According to PET-OMat-S (machine-learned potential), Ga2Cr5Ti (space group P-4m2, no. 115) has a single-crystal elastic constant C44 of 77.88 GPa, a Poisson's ratio νH in the Hill approximation of 0.261, a longitudinal sound velocity vl (polycrystalline) of 6.046 km/s, an isotropic aggregate VS of 3.440 km/s and an elastic-constant Debye temperature TD of 487.5 K. At the PET-OMat-S (machine-learned potential) level, Hg6S5Te (space group R3, no. 146) shows a single-crystal elastic constant C44 of 12.08 GPa, a Poisson's ratio νH in the Hill approximation of 0.361, a longitudinal sound velocity vl (polycrystalline) of 2.940 km/s, an isotropic aggregate VS of 1.371 km/s and an elastic-constant Debye temperature TD of 150.4 K. At the MACE-MPA-0 (machine-learned potential) level, ordered ScAs0.5Sb0.5 (space group P6_3/mmc, no. 194) shows a single-crystal elastic constant C44 of 65.53 GPa, a Poisson's ratio νH in the Hill approximation of 0.232, a longitudinal sound velocity vl (polycrystalline) of 5.104 km/s, an isotropic aggregate VS of 3.015 km/s and an elastic-constant Debye temperature TD of 349.8 K. According to GAM, Pb3Si3N8 (space group P-6, no. 174) has a single-crystal elastic constant C44 of 46.33 GPa, a Poisson's ratio νH in the Hill approximation of 0.267, a longitudinal sound velocity vl (polycrystalline) of 4.922 km/s, an isotropic aggregate VS of 2.777 km/s and an elastic-constant Debye temperature TD of 378.0 K. According to DFT-PBEsol, InCdSbSe (space group R3m, no. 160) has a single-crystal elastic constant C44 of 15.67 GPa, a Poisson's ratio νH in the Hill approximation of 0.325, a longitudinal sound velocity vl (polycrystalline) of 3.516 km/s, an isotropic aggregate VS of 1.789 km/s and an elastic-constant Debye temperature TD of 188.9 K. According to MACE-MPA-0 (machine-learned potential), PtCoGeSi (space group P4mm) has a single-crystal elastic constant C44 of 71.48 GPa and a Poisson's ratio νH in the Hill approximation of 0.358. According to DFT-r2SCAN, Ti3Te2Se (space group R32) has a single-crystal elastic constant C44 of 96.57 GPa, a Poisson's ratio νH in the Hill approximation of 0.226, a longitudinal sound velocity vl (polycrystalline) of 5.383 km/s, an isotropic aggregate VS of 3.201 km/s and an elastic-constant Debye temperature TD of 389.6 K. At the MACE-MPA-0 (machine-learned potential) level, Ir4Cr (space group I4/m, no. 87) shows a single-crystal elastic constant C44 of 238.6 GPa, a Poisson's ratio νH in the Hill approximation of 0.261, a longitudinal sound velocity vl (polycrystalline) of 5.735 km/s, an isotropic aggregate VS of 3.263 km/s and an elastic-constant Debye temperature TD of 447.3 K.